Simulation summary

r2SCAN with HSE06 band edges gives a S interstitial in chalcopyrite AlCuS₂ (under the most favorable growth conditions for the defect) (remark: further charges may be stable) a defect formation energy at mid-gap of 2.58 eV. HSE06 hybrid DFT gives interstitial N in monoclinic HfO2 [P21/c] (remark: N_i(-3) can rearrange into a lower defect; the host may rearrange around N_i(-3); N_i can rearrange into a lower defect; shallow levels aren't counted) a most negative stable charge state of -3 e.